{"formula": "Y3Mg2Au3", "sg": "P63/mcm", "xc": "r2SCAN", "resistivity–mean free path product along the worst axis [×10⁻¹⁶ Ω m²]": 26.6}